Crystal, Symmetry, System, Theory, Remark, Result
monoclinic monocalcium gallate, -, -, DFT (r2SCAN), -, "r.m.s. amplitude of vibration of calcium parallel to the a axis at 298 K 0.091 angstrom; Ca rms displacement from equilibrium along b, ⟨u_b²⟩^(1/2), at 298 K 0.101 angstrom; Ca c-axis RMS displacement at 298 K 0.098 angstrom; r.m.s. amplitude of vibration of gallium parallel to the a axis at 298 K 0.085 angstrom; Ga rms displacement from equilibrium along b, ⟨u_b²⟩^(1/2), at 298 K 0.075 angstrom; Ga c-axis RMS displacement at 298 K 0.073 angstrom"
Ba4PdZn3, Pmm2, -, DFT (r2SCAN), -, maximum phonon energy 17 meV
CrAsS, P213, -, r2SCAN and HSE06, -, longitudinal e_max 0.14 C/m²; maximum longitudinal piezoelectric strain coefficient 1.2 pC/N; maximum shear piezoelectric response d_shear 2.1 pC/N; magnitude of the hydrostatic piezoelectric strain constant 0.0 pC/N; maximum g_33 over all directions 10.2 mV m/N; largest squared thickness coupling factor 0.1 %
Pb6Se5, C2/m, electrons, r2SCAN + SOC, "The undoped crystal's own electrons and holes change the coefficient by 10 μV/K or more up to 10²¹ per cm³ at 300 K, up to 10²¹ at 600 K and up to 10²¹ at 900 K, and the second set's often at heavier doping and lower temperature too. Those values hang on the overlap, and on giving electrons and holes the same relaxation time. r2SCAN can close a real gap. HSE06 gives these bands no gap", "Seebeck coefficient (1e+18 cm⁻³ doping, 300 K) -15 μV/K; Seebeck coefficient (1e+19 cm⁻³ doping, 300 K) -16 μV/K; Seebeck coefficient (1e+20 cm⁻³ doping, 300 K) -23 μV/K; Seebeck coefficient (1e+21 cm⁻³ doping, 300 K) -31 μV/K"